First-principles data

Ge(100)-(2×1), with one OH and one H on each dimer, and every OH on the same side of the row, band of the N-C stretch of CH3 bonded to N (mixed with the skeletal bend at Hf bonded to three N and O; N-C stretch of CH2 bonded to C and N; the higher in wavenumber of 2 such; 3 modes per cell) at the reacting site after the step O-H* + Hf(NEtMe)4 → O-Hf(NEtMe)3* + HNEtMe, 1.3 nm² cell
functional: PBEsol
remark: the product may have lower forms
ω_harm (intensity-weighted mean): 1149 1/cm

hydroxylated monoclinic HfO2(-111), with 2.3 terminal OH and 2.3 bridging OH per nm², band of the bend of OH bonded to Hf (mixed with the torsion of OH bonded to Hf; the lower in wavenumber of 2 such; one mode per cell) at the reacting site after the step Mo(CO)6 → Mo(CO)5* + CO, 1.3 nm² cell
functional: PBEsol
remark: such values missed their lab check in r2SCAN+rVV10; the product may have lower forms; less sure, as it couples to atoms that were held
harmonic vibrational frequency: 720 1/cm

OH-terminated α-cristobalite SiO₂(101) with 4.9 single Si-OH groups per nm², band of the antisymmetric deformation of SiH3 bonded to O (2 modes per cell) at the reacting site after the step O-H* + SiH3(NiPr2) → O-SiH3* + HNiPr2, 1.6 nm² cell
functional: PBEsol
remark: such values missed their lab check in r2SCAN+rVV10; the product may have lower forms
ω_harm (intensity-weighted mean): 915 1/cm

otherwise hydrogen-saturated 2×1 silicon (001) surface, band of the symmetric Si-H stretch of SiH3 bonded to Si (one mode per cell) at the reacting site after the step Si2H6(g) → SiH3* + SiH3* (at the two atoms of one dimer (bare Si and bare Ge)), 2.4 nm² cell
functional: PBEsol
remark: the product may have lower forms
harmonic vibrational frequency: 2126 1/cm

β-Si₃N₄(0001) with 6.0 NH₂/nm² and 6.0 NH/nm², band of the antisymmetric Si-N stretch of NH bonded to two Si (mixed with the bend of NH bonded to two Si; one mode per cell) at the reacting site after the step N-H* + MoCl5 → N-MoCl4* + HCl, 1.5 nm² cell
functional: rev-vdW-DF2
remark: such values missed their lab check in r2SCAN+rVV10; the product may have lower forms; less sure, as it couples to atoms that were held
harmonic vibrational frequency: 912 1/cm

4H-SiC, Cl_C-Hᵢ, 4H polytype, charge 0, Cs symmetry, local vibrational mode: the 2nd highest of 3, a bend or wag of H across its bond to Si
functional: r²SCAN
harmonic frequency: 1415 1/cm
ω_harm (defect H → D): 1050 1/cm